DFT results

Q: What does RPBE ΔSCF on r2SCAN+rVV10 geometries give for a surface Ru atom (bonded to H and 9 Ru, and to Si of the adsorbate; 0.1 Å above the adsorbate-free surface's top heavy atom; one of 3 alike) beside reacted SiH4 (split into SiH (on Ru) and 3 × H (on Ru)) on clean Ru(0001) (coverage = 0.99/nm2) (remark: its lab check passed, but had no case like this; other products may be lower)?
A: The Ru 3d5/2 XPS peak position on a Fermi-referenced binding-energy scale calibrated with one measured line is 279.65 eV and the Ru 3d5/2 CLS relative to the substrate component is -0.35 eV.

Q: What does r2SCAN+rVV10//rev-vdW-DF2 give for the reaction CH2NC* → CHNC* + H* on Ir(111) (remark: not checked against measurements)?
A: The surface reaction energy ΔE, each adsorbate in its own cell is 0.06 eV.

Task: estimate the PBE0-D3(BJ)/SMD//B3LYP-D4 result for the aqueous cleavage of the Ge-H bond of GeH(GeH3)2-H (a cluster model of germanium) by HCl (3 further explicit waters, etchant at 1 mol/L, its parts already together, direct path with no adduct) (remark: this method missed its lab check; ωB97M-V's barriers for Ge and SiGe are far above those from measured etch rates).
Answer: overall free-energy barrier ΔG‡ (25 °C, largest climb from the reactants or any earlier minimum) 112.7 kJ mol⁻¹ and base-10 logarithm of the per-bond Eyring rate in s⁻¹ at 25 °C and a pre-associated etchant concentration of 1 mol L⁻¹ -7.0

Task: estimate the DFT-HSE06 result for H_i near the interface of Al0.25Ga0.75N grown pseudomorphically on GaN(0001) (0.1 Å into the Al0.25Ga0.75N from interface 2, the N face, (000-1), of GaN against Al0.25Ga0.75N, bonded to 1 Ga + 1 N at charge +1, bonded to 1 Al + 2 Ga at charge -1) (remark: one site in one model; this method missed its lab check).
Answer: trap energy ET − EV for the +1/-1 transition, with respect to the GaN valence band 2.77 eV, depth of the (+1/-1) level below the GaN conduction band minimum 0.44 eV, trap energy ET − EV for the +1/-1 transition, with respect to the Al0.25Ga0.75N valence band 2.98 eV and depth of the (+1/-1) level below the Al0.25Ga0.75N conduction band minimum 0.73 eV